First-principles data

PbSi7C8 (P-4m2) | r2SCAN+rVV10 | calculated minimum direct energy gap: 1.058 eV
KTe (Pbam), under biaxial strain of -0.8% in the (001) plane | r²SCAN | energy difference ΔE with respect to the unstrained lattice: 0.497 meV per atom | mean in-plane stress (negative in compression): -0.279 GPa
WNb2HfN4 (Pmm2) | r²SCAN (remark: doubtful) | intrinsic resistivity at 300 K: 39.6 μΩ·cm
Sc4SiSeS2 (P2/m) | HSE06 | calculated band gap E_g: 0.00 eV